Formula  Space group  System  Method  Remark  Result
Pd2NiPtLa4  #25  -  PET-OMat-S (machine-learned potential)  -  transverse speed of sound in a polycrystal 1.287 km/s; elastic Debye temperature 148.2 K
Mo5CrTa4C4N6  #156  near configuration  PBEsol  -  density of states within about 0.4 eV of the Fermi level 0.257 states/eV per atom; spin polarisation near the Fermi level 14.00 %; net spin moment of the cell 0.700 μB; largest spin moment on one atom 0.858 μB
NiPt4Co  #123  -  PBEsol  without LO-TO splitting  top optical phonon 252 cm-1
RhScAs  #62  (001) slab, 11.2 Å thin film  PBEsol  -  work function 3.5 eV